First-principles data

[ωB97M-V//ωB97X-D3(BJ)] SiHBr⁺ → Br⁺ + SiH in the gas phase (remark: not checked against measurements): ΔE of dissociation at 0 K = 6.45 eV
[r2SCAN+rVV10] perovskite SrTiO₃:Ba (4 Ba_Sr per 8 f.u.), one quasi-random cell, (110) film at +2% biaxial strain, space group Cc (remark: not checked against measurements; for one orientation of the dopants): normalised weight w_O at the valence band edge = 0.99, Ti-projected weight of the conduction band edge = 0.90, O-projected weight of the conduction band edge = 0.08
[DD-r2SCAN] 4H-silicon carbide, gold interstitial (Auᵢ), net magnetization 0 μB (q = +1), 1 μB (q = 0), metastable geometry for q = +1 (remark: one charge is never the lowest (negative U); such barriers missed their lab check, and real ones can be far lower): electron capture barrier from Marcus theory (initial charge state +1) = 0.17 eV, classical hole capture barrier at charge 0 from the configuration coordinate diagram = 1.85 eV, Marcus barrier height for hole trapping at the defect with charge 0 = 0.58 eV
[r2SCAN+rVV10] rutile TiO2 with 2 Al for Ti and 1 O vacancy in 8 formula units, lowest arrangement found, (110) film at 0% biaxial strain, space group Cm, the ideal rutile cell's axes a ≤ b (remark: this method missed its lab check; r2SCAN+rVV10 missed a lab check of how strain shifts anatase's soft mode; undoped rutile TiO2 comes out much too soft): frequency of the a-polarised soft phonon = 275 cm^-1, soft phonon frequency for polarization along b = 275 cm^-1, ω_soft (E ∥ c) = 131 cm^-1, a-axis soft-mode contribution normalized to the a-axis ionic dielectric constant = 0.15, fraction of the b-axis ionic permittivity due to the soft mode = 0.15, soft-mode fraction of the ionic dielectric tensor component ε_ion,cc = 0.22
[r2SCAN+rVV10] bare W(110), C atom (bonded to 3 H and N; one of 4 alike) of intact adsorbed SiMe2(NMe2)2, coverage 0.88 per nm² (remark: at best metastable, as a reacted form is lower): min. C-H bond distance = 1.09 angstrom, maximum bond distance r_max(C–H) = 1.10 angstrom, C–N bond length = 1.49 angstrom, vertical offset Δz from the highest non-H atom of the pre-adsorption surface = 3.0 angstrom
[CCSD(T) with measured sublimation enthalpies] the reaction Rh(hfac)(CO)2(g) + 7/4 O2(g) → Rh(s) + 5/2 CF2O(g) + 1/2 CO2(g) + 4 CO(g) + HF(g), hfac: hexafluoroacetylacetonate: ΔH_298K for the reaction = -5.91 eV
[r2SCAN+rVV10] clean Si(001)-2×1, with one P atom just under the site, reaction GeH4(g) → GeH3* + H* (dissociative adsorption) at the two atoms of one dimer (bare Si and bare Si), 2.36 nm² cell (remark: not checked against measurements): pre-reaction adsorption energy, negative when bound = -0.42 eV, overall reaction energy, from the separated reactants to the product = -2.47 eV
[ωB97M-V//ωB97X-D3(BJ)] the gas-phase dissociation BMe(OiPr)⁺ → B(OiPr) + CH3⁺ (remark: not checked against measurements): ΔE of dissociation at 0 K = 6.72 eV
[RPBE//rev-vdW-DF2] dissociation of cyclo[C(CH₃)(SiH)CHCHCHCH]* into cyclo[C(CH₃)(Si)CHCHCHCH]* and H* on the Si-terminated PtSi(011) surface (axes b < a < c): forward activation barrier from the adsorbed reactant = 0.33 eV
[rev-vdW-DF2] Rh(acac)3 adsorbed on the clean Cu(111) surface, undissociated, 0.67 molecules/nm² (remark: the same calculation in r2SCAN+rVV10 missed its lab check): adsorption energy, negative when adsorption is favourable = -0.58 eV
[r2SCAN with HSE06 band edges] BN (space group F-43m), interstitial Ni, in the growth that favours it most, with chemical potentials relative to the elements of 0 eV for Ni (remark: a lower state may be missing; an unsure finite-size correction; not checked against measurements): charge-state +3 formation energy (EF at the VB maximum) = 9.22 eV, charge-state +2 formation energy (EF at the VB maximum) = 8.75 eV
[r2SCAN-D4//ωB97X-D3(BJ)] gas-phase dissociative electron attachment e⁻ + GeMeEt → GeEt + CH3⁻ (remark: not checked against measurements): 0 K thermochemical threshold energy = 2.66 eV
[r2SCAN+rVV10] clean Si(111)-2×2 with adatoms, band of the rock of SiH2 bonded to C and Si (mixed with the motion of the slab's own bonds; one mode per cell) at the reacting site after the step SiH3CH3(g) → SiH2CH3* + H* (at an adatom and the nearest rest atom (bare Si and bare Si)), computational cell 1.5 nm² in area (remark: the product may have lower forms): portion of the band attributable to the stated motion = 67 %
[ωB97X-D3(BJ)] the gas-phase protolysis SiCl4 + CH3CH(CH3)OH → SiCl3OCH(CH3)2 + HCl: bond length r(Si–Cl) (reactant 1, reacting bond) = 2.02 angstrom, Mayer bond order (MBO) of the reactive Si–Cl bond in the first reactant = 1.25, atomic charge of Si in the first reactant from Hirshfeld population analysis = 0.34 e, d(H–O) of the reacting bond in the second reactant = 0.96 angstrom, BO_Mayer(H–O) of the reacting bond in reactant 2 = 0.98
[RPBE//rev-vdW-DF2] RuCl(CO) adsorbed on Ru/Si-terminated CsCl-type RuSi(110) (remark: the same calculation in rev-vdW-DF2 missed its lab check): ΔE_form, energy zero set by solid Ru and CH₄, H₂O, HCl and H₂ gases = 1.59 eV
[TASK] H_i near the SiO₂/Si₀.₇₅Ge₀.₂₅(001) interface, Si₀.₇₅Ge₀.₂₅ strained to Si, d = 2.0 Å from interface 2 into a-SiO₂, bonding: 1 O (q = +1), 1 H (q = -1) (remark: one site in one model; the defect moves or rebonds away from this site; its depth differs with its charge; the same calculation in HSE06 missed its lab check): defect effective U parameter centered on charge state 0 = 0.34 eV
[PBEsol] C interstitial at the Σ11 (113)/[11̄0] symmetric tilt GB in CoSi₂ (fluorite structure), solute concentration at the boundary of 1 atom/0.94 nm² (remark: not checked against measurements; the fracture surfaces are metastable): Δ(2γ_int) per solute atom in the Rice-Wang model, solute in the as-cleaved position (negative = embrittling) = 0.38 eV
[PBEsol on r2SCAN+rVV10 geometries] wurtzite GaN(0001) capacitor with Zr(0001) electrodes under short-circuit boundary conditions, 8 cation planes thick, hcp Zr strained to fit the film, single domain (remark: the same calculation in HSE06 missed its lab check; an electrode reconstructed; an interface reacted; in GaN, electron barriers came out too high and hole barriers too low): electron injection barrier at the electrode from which the polarization points away = 0.31 eV, EC − EF at the interface that the polarisation points towards = 1.49 eV, depth of the valence-band maximum below the electrode Fermi level (P away from the interface) = 1.57 eV, Schottky barrier for holes ΦBp (P toward the contact) = 0.39 eV
[RPBE//rev-vdW-DF2] atomic Ni adsorbate on the NiSi₂(111) surface with Si termination (remark: the same calculation in rev-vdW-DF2 missed its lab check): formation energy, Ni(s) reference = -0.40 eV
[rev-vdW-DF2] the reaction TiHN* → TiN* + H* on N/Ti-terminated TiN(100) (remark: this method missed its lab check): forward activation barrier from the adsorbed reactant = 1.39 eV
[rev-vdW-DF2] alpha-cristobalite SiO₂ (101) surface carrying 4.9 × 10¹⁴ single silanols/cm², band of the O-H stretch of weakly hydrogen-bonded OH bonded to Si (2 modes per cell) at the reacting site before the step O-H* + SiMe2(NMe2)2 → O-SiMe(NMe2)2* + CH4, computational cell 1.6 nm² in area (remark: such values missed their lab check in r2SCAN+rVV10): ω_harm (intensity-weighted mean) = 3539 cm^-1
[DD-r2SCAN] monoclinic HfO2 (space group P21/c), Os on Hf's site, in its lowest form at each charge (remark: not checked against measurements): (+1/0) thermodynamic transition level above the valence band edge = 3.10 eV, pressure coefficient of ε(+1/0) − EV = 8 meV/GPa, pressure coefficient of EC − ε(+1/0) = 0 meV/GPa
[scalar-relativistic r2SCAN] isolated system of one neutral chlorine atom and one neutral tungsten atom, lowest-energy electronic solution found: energy difference ΔE between the second-lowest and lowest electronic configurations found at a separation of 0.4 Å = 0.17 eV, energy difference ΔE between the second-lowest and lowest electronic configurations found at a separation of 0.45 Å = 0.41 eV, energy difference ΔE between the second-lowest and lowest electronic configurations found at a separation of 0.5 Å = 0.16 eV, energy difference ΔE between the second-lowest and lowest electronic configurations found at a separation of 0.6 Å = 0.60 eV, energy difference ΔE between the second-lowest and lowest electronic configurations found at a separation of 0.7 Å = 0.90 eV, energy difference ΔE between the second-lowest and lowest electronic configurations found at a separation of 0.8 Å = 0.30 eV
[ωB97X-D3(BJ)] gas-phase insertion Ti(N(CH3)2)2Cl2 + SiH2 → Ti(N(CH3)2)2(SiH2Cl)Cl: r(Ti···Cl) in the product (cleaved bond) = 3.67 angstrom, Mayer bond order (MBO) of the cleaved Ti–Cl bond in the product = 0.05, new Ti–Si bond length in the product = 2.52 angstrom, BO_Mayer(Ti–Si) of the new bond in the product = 0.89, new Si–Cl bond length in the product = 2.10 angstrom, BO_Mayer(Si–Cl) of the new bond in the product = 1.01
[HSE06] hexagonal wurtzite GaN with compensating cation and N vacancies at sublattice site fractions of 2.08% and 2.08% respectively, fully relaxed Ga₄₇N₄₇ supercell, single-domain (remark: not checked against measurements): piezoelectric coefficient e33 = 0.76 C/m2, piezoelectric coefficient e31 = -0.47 C/m2, piezoelectric coefficient e15 = -0.29 C/m2, piezoelectric stress constant e31,f of a clamped thin film = -0.66 C/m2
[harmonic transition-state theory on RPBE//rev-vdW-DF2] dissociation step Al(CH₃CH(CH₂)CH₃)3Br(ad) → Al(CH₃CH(CH₂)CH₃)3(ad) + Br(ad) on the Al-terminated γ-TiAl(110) slab (remark: only an estimate, as no saddle converged): log10(kf/s⁻¹) at 200 °C = 7.9, log10(kf/s⁻¹) at 300 °C = 8.8, log10(kf/s⁻¹) at 400 °C = 9.4, log₁₀(k_−1/s⁻¹), reverse step, per site with θ = 1 for each reacting adsorbate, T = 300 °C = 13.1
[r2SCAN+rVV10] Ta(NtBu)(NEt2)3 adsorbed on Mo(110), with half a layer of O in threefold hollows (2×1), coverage 0.55 per nm², intact: shortest N-Mo bond length between adsorbate and surface = 2.37 angstrom, shortest Ta-O bond length between adsorbate and surface = 2.29 angstrom, largest change in Ta–N bond distance upon adsorption = 0.214 angstrom, largest change in C–N bond distance upon adsorption = 0.036 angstrom, largest change in C–H bond distance upon adsorption = 0.021 angstrom
[r2SCAN] non-crystalline In-Zn oxide of metal composition In:Zn = 1:1, O atom (bonded to 1 In and 3 Zn; 3.02 Å from the defect) at an O vacancy (charge +2; the missing O was bonded to 1 In and 3 Zn; nearest metals Zn at 1.9 Å, In at 2.1 Å, Zn at 2.2 Å, Zn at 3.1 Å and Zn at 3.2 Å) (remark: such values missed their lab check; a learned potential made the glass): C_Q(¹⁷O) = 1.46 MHz, electric field gradient asymmetry parameter = 0.78
[ωB97X-D3(BJ)] gaseous Mo(dmae)2, name: bis(2-dimethylaminoethoxo)molybdenum (remark: a ground state's spin is unsure): ZPVE = 7.926 eV
[RPBE//rev-vdW-DF2] CF₃C(O)CHC(CF)O adsorbed on the Ru(0001) surface (remark: the same calculation in rev-vdW-DF2 missed its lab check): ΔE_form (ref. H₂O(g), CH₄(g), HF(g), H₂(g)) = 10.70 eV
[r2SCAN] interstitial hydrogen in amorphous indium gallium oxide (In:Ga = 1:1), 180-atom cell, configuration 4 (remark: a learned potential made the glass; not checked against measurements; the RPA puts such levels lower in energy): Ec − E(+1/-1) between the ground-state sites of the two charge states (q = -1: hydride only) = -1.00 eV, CTL (+1/-1) depth from the CBM, most stable site at each charge = -0.44 eV
[a collision-limit estimate on ωB97M(2)//PBE0-D3(BJ)] gas-phase reaction FeCpI(CO)2 → FeI(CO)2 + Cp (remark: not checked against measurements; far from the other functionals; a ground state's spin is unsure): common logarithm of an upper bound on the high-pressure-limit rate constant in s⁻¹ at 200 °C = -33.1, common logarithm of an upper bound on the high-pressure-limit rate constant in s⁻¹ at 300 °C = -23.5, common logarithm of an upper bound on the high-pressure-limit rate constant in s⁻¹ at 400 °C = -16.8